Computed values

At the optB88-vdW level, CaCu5-type YCu5 (space group P6/mmm, No. 191) shows a density of states within about 0.4 eV of the Fermi level of 0.527 states/eV per atom.
According to PBE, As substituting for Sn (site 1 of 2) in Ag2CuSn (space group Pmm2) (25% As) has a density of states within about 0.4 eV of the Fermi level of 0.270 states/eV per atom.
According to PBE, Ni substituting for Pt (next to 8 Co, 2 Pd and 2 Pt) in Co4Pt3Pd (space group Cmmm) (16.7% Ni) has a density of states within about 0.4 eV of the Fermi level of 1.159 states/eV per atom, a spin polarisation near the Fermi level of -63.81 %, a net spin moment of the cell of 17.97 μB and a largest spin moment on one atom of 1.873 μB.
According to PBE+D3(BJ), neutral antisite Hg on the Mg sublattice (Hg_Mg) (8-fold site) in ordered Mg0.625Hg0.375 (space group P63/mcm, No. 193) (supercell of 32 atoms) has a density of states within about 0.4 eV of the Fermi level of 0.282 states/eV per atom.
At the PBEsol level, an O substitutional on N (O_N) (site 2 of 3) in HfZr3CN3 (space group R3m, No. 160) (1-in-12 replacement) shows a density of states within about 0.4 eV of the Fermi level of 0.271 states/eV per atom.
At the PBEsol level, MnZnS2 (space group P4/mmm, No. 123) shows a density of states within about 0.4 eV of the Fermi level of 0.338 states/eV per atom, a spin polarisation near the Fermi level of -14.23 % and a largest spin moment on one atom of 3.872 μB.
According to PBE, a neutral Ni vacancy (site 4 of 4) in Ni4SiGe3 (space group Pm) (32-atom cell) has a density of states within about 0.4 eV of the Fermi level of 0.312 states/eV per atom.
According to rev-vdW-DF2, a neutral Re vacancy defect (Vac_Re) in cubic ReO3 (space group Pm-3m, No. 221) (supercell of 32 atoms) has a density of states within about 0.4 eV of the Fermi level of 0.411 states/eV per atom.
At the PBEsol level, a sheet of NbWTe2S2 (remark: doubtful) shows a density of states within about 0.4 eV of the Fermi level of 0.514 states/eV per atom.
At the PBE level, a neutral N vacancy in Mg3ZnN (space group R-3m) (40-atom cell) (remark: doubtful) shows a density of states within about 0.4 eV of the Fermi level of 0.288 states/eV per atom.
According to PBEsol, a neutral interstitial O atom (O_i) in CaSb2 (space group Cmcm, No. 63) (supercell of 30 atoms) has a density of states within about 0.4 eV of the Fermi level of 0.291 states/eV per atom.
According to PBEsol, ordered Cu3Sn0.5Ge0.5 (space group Pmm2, No. 25) has a density of states within about 0.4 eV of the Fermi level of 0.258 states/eV per atom.
According to PBE, B2 IrAl (space group Pm-3m) (remark: doubtful) has a density of states within about 0.4 eV of the Fermi level of 0.252 states/eV per atom.
According to PBE, a Ge substitutional on Al (Ge_Al) (next to 8 Al, 2 Nb and 2 Ta) in ordered Ta0.5Nb0.5Al3 (space group C2/m, No. 12) (x_Ge = 2.78%) has a density of states within about 0.4 eV of the Fermi level of 0.195 states/eV per atom.
At the r2SCAN level, a Bi substitutional on Sb (Bi_Sb) in pyrite-type AuSb2 (1-in-16 replacement) shows a density of states within about 0.4 eV of the Fermi level of 0.396 states/eV per atom.
At the PBEsol level, a neutral Ge vacancy defect (Vac_Ge) (next to 1 C) in Ge3C (space group P63mc, No. 186) (supercell of 32 atoms) (remark: doubtful) shows a density of states within about 0.4 eV of the Fermi level of 0.208 states/eV per atom.